According to PET-MAD-S 1.6 (machine-learned potential), trigonal Au₃InGe₄ in P3̄m1 has an incompressibility of 66 GPa.
According to DFT-PBE, rhombohedral Sr₂NF in R3̄m has a static ε_r of 26.
At the DFT-r2SCAN level, Ru3Rh in P-6m2 shows an electronic density of states near the Fermi level (within about 0.2 eV) of 0.816 states/eV per atom and a mean Fermi velocity ⟨v_F⟩ of 5.557 10⁵ m/s.
According to DFT (LDA), cubic NbMn₂Al in Fm3̄m (+0.5% biaxial strain in the (001) plane) has a net magnetization of 0.5 μ_B/atom.
According to DFT-PBEsol, Mg2ScPO2 in I4/mmm has an electronic density of states near the Fermi level (within about 0.2 eV) of 0.020 states/eV per atom.
According to SevenNet-l3i5 (machine-learned potential), C49 ZrSi₂ (-1% biaxial strain in the (001) plane) has an E(ε) − E(0) of 2.197 meV atom⁻¹ and a ⟨σ_∥⟩ (tension positive) of -2.107 GPa.
At the DFT-PBEsol level, R8 Ge in R-3 shows a lowest ω_opt(Γ) (< 0 if imaginary) of 53.53 cm^-1.
At the DFT-HSE06 level, tetragonal SnSi₁₁ in P4̄m2 (+3% biaxial strain in the (001) plane, other dimensions held) shows a theoretical lowest direct bandgap of 0.874 eV.